Simulation summary

RbLiS2 (space group P3m1) by r2SCAN meta-GGA -> reciprocal of the direction-averaged inverse hole effective mass 1.498 m0
ScYAl2O6 (space group P4/mmm) by GGA-PBEsol -> reciprocal of the direction-averaged inverse hole effective mass 0.681 m0
TaNbO5 (space group Pmc2_1) by B3LYP -> computed energy band gap 4.3 eV
corundum-type Mg4Ta2O9 by GGA-PBEsol (remark: doubtful: it includes the strain energy of another functional's geometry) -> heat of formation -2.9 eV/atom
MgAl2SiO6 (space group P-3m1), +1.5% equibiaxial strain in (0001) by r2SCAN meta-GGA -> CBM effective mass 0.46 m0
Sn3Si5 (space group R3m) by r2SCAN meta-GGA (remark: doubtful: the gap is so narrow that the bands may be crossed or inverted) -> computed lowest direct bandgap 0.107 eV
W3S4Se2, sheet by GGA-PBEsol (remark: doubtful) -> conduction band minimum below the vacuum level 3.4 eV
LiAgGeS3 (space group P21), +2% biaxial strain in the (001) plane by GGA-PBE -> computed energy band gap 1.3 eV
CuO, isolated sheet by GGA-PBE (remark: without LO-TO splitting) -> highest phonon wavenumber at q = 0 (without LO–TO splitting) 574 cm-1
BaPbTiSnO6 (space group F-43m), -1.2% [001] uniaxial strain by DFT-LDA -> atomic volume 13 Å3/atom
6R-CaGe2 (space group R-3m) by PBE+D3(BJ) -> DOS(E_F) 0.148 states/eV per atom
MnCdC2O6 (space group R-3) by GGA-PBEsol -> G_VRH 39.52 GPa, aggregate Young's modulus Y (VRH) 105.5 GPa, stiffness matrix element C11 200.1 GPa, stiffness matrix element C12 97.23 GPa, stiffness matrix element C13 76.72 GPa, stiffness matrix element C33 111.9 GPa
GeSi2 (space group P3m1), -2% [0001] uniaxial strain by PET-OMat-S (machine-learned potential) -> atomic volume 21 Å3/atom
CoPtSi2 (space group P2_1), lattice parameters set to CoNiSi2 values by GGA-PBEsol -> electronic DOS in a window of about ±0.2 eV centered on the Fermi energy 0.344 states/eV per atom
Ta2O5 (space group Pmmn), -0.75% [001] uniaxial strain by GGA-PBEsol -> CBM effective mass 0.40 m0
zinc-blende MoN by PBE+D3(BJ) -> heat of formation -0.1 eV/atom [lab value: MoN (phase not stated): formation enthalpy -70 kJ/mol]